DFT results

Within PBE0, AlGaHgTeS2Se in #1 (remark: doubtful: it includes the strain energy of another functional's geometry) is found to have an excess enthalpy over a mechanical mixture of P1 HgGaAlS3Se and P1 HgGaAlTe3Se of 11.81 meV atom⁻¹.